DFT results

At the BLYP level, ordered Mo3Sn0.5Si0.5 (P4/mmm, no. 123) (remark: doubtful: it includes the strain energy of another functional's geometry) shows a formation energy of 0.29 eV per atom.
At the MACE-MPA-0 (machine-learned potential) level, In3GaN4 (R-3m) shows a formation energy of 0.21 eV per atom.
At the SOGGA level, NbNiPt (Pma2, no. 28) shows a formation energy of -0.32 eV per atom.
According to hybrid DFT (HSE06), VAu (P2_1/m, no. 11) (remark: doubtful: it includes the strain energy of another functional's geometry) has a formation energy of 0.01 eV per atom.
According to DFT-PBEsol, Mn2Sn (P-62m, no. 189) has a formation energy of 0.28 eV per atom.
At the LAK level, C30H36Br2N2S4 (P-1, no. 2) (remark: doubtful: it includes the strain energy of another functional's geometry) shows a formation energy of -0.15 eV per atom.
According to DFT-PBEsol, Co2PtPdNi4 (Pmm2, no. 25) has a formation energy of 0.01 eV per atom.
According to vdW-DF-C09, Ag12In3Au (Im-3m, no. 229) (remark: doubtful: it includes the strain energy of another functional's geometry) has a formation energy of -0.04 eV per atom.
At the r²SCAN+SOC level, Sr2AuIn (Amm2, no. 38) shows a formation energy of -0.63 eV per atom.
At the hybrid DFT (HSE06) level, In4GaP5 (I-4) shows a formation energy of -0.35 eV per atom.
At the AM05 level, VRu3 (I4/mmm, no. 139) (remark: doubtful: it includes the strain energy of another functional's geometry) shows a formation energy of -0.04 eV per atom.
At the MACE-MPA-0 (machine-learned potential) level, TiMoPt4 (Pmmm, no. 47) shows a formation energy of -0.62 eV per atom.
According to DFT-PBEsol, ordered In0.6Al0.4P (R-3m, no. 166) has a formation energy of -0.14 eV per atom.
At the r²SCAN+rVV10 level, PdAuAl2 (P4/mmm) (remark: doubtful: it includes the strain energy of another functional's geometry) shows a formation energy of -0.59 eV per atom.
According to r²SCAN+rVV10, Sc3Au2Ag (P4/mmm, no. 123) has a formation energy of -0.69 eV per atom.
According to DFT (r2SCAN), Ir5Ge (C2/m, no. 12) (remark: doubtful: it includes the strain energy of another functional's geometry) has a formation energy of 0.08 eV per atom.
According to DFT (LDA), Pb5Se2S2Te (Immm, no. 71) (remark: doubtful: it includes the strain energy of another functional's geometry) has a formation energy of -0.54 eV per atom.
At the DFT (r2SCAN) level, Li2HgSiSe4 (Ama2, no. 40) shows a formation energy of -0.84 eV per atom.
According to PET-OMat-S (machine-learned potential), Cd3GeTe4 (Pm-3m, no. 221) has a formation energy of -0.23 eV per atom.
At the MACE-MPA-0 (machine-learned potential) level, PdAuAgIn (F-43m) shows a formation energy of -0.23 eV per atom.
At the AM05 level, KBiSe2 (P4/mbm, no. 127) (remark: doubtful: it includes the strain energy of another functional's geometry) shows a formation energy of -0.48 eV per atom.
According to hybrid DFT (HSE06), LaNiSb (P63/mmc) has a formation energy of -1.05 eV per atom.
At the DFT-PBEsol level, Nb4CoP (P4/mcc, no. 124) shows a formation energy of -0.52 eV per atom.
At the PET-OMAD-S+D3(BJ) (machine-learned potential) level, C54H58Si2 (P-1, no. 2) shows a formation energy of -0.04 eV per atom.